First-principles data

With TASK, we obtain for O_i near the a-HfO2/a-In3GaZn2O8 interface (1.8 Å into the amorphous In3GaZn2O8 from interface 1, bonded to 1 Hf + 1 In + 1 O at charge +2, bonded to 2 Hf + 1 Zn at charge -2) (remark: one site in one model; one charge is only metastable; its depth differs with its charge; the same calculation in HSE06 missed its lab check) a +2/+1 CTL referenced to the VBM of amorphous In3GaZn2O8 of -1.66 eV.

With r2SCAN meta-GGA, we obtain for near-interface oxygen vacancy in a-Al2O3/a-In3GaZn2O8 (d = 5.2 Å from interface 2 into a-In3GaZn2O8, first shell 2 In / 2 Zn) (remark: one site in one model; a metastable level in HSE06; the glass itself may hold the carrier; the same calculation in HSE06 missed its lab check) a +1/0 CTL referenced to the VBM of amorphous In3GaZn2O8 of 0.94 eV.